DFT results

Formula	Space group	Case	Theory	Average nearest-neighbor distance [Å]	Extent of the slab's atomic coordinates along the surface normal [Å]	Shortest interatomic distance d<sub>min</sub> [Å]
TaMoC<sub>2</sub>(11-20) surface	P-6m2	film thickness 7.4 Å	DFT-PBEsol	2.101	5.769	1.996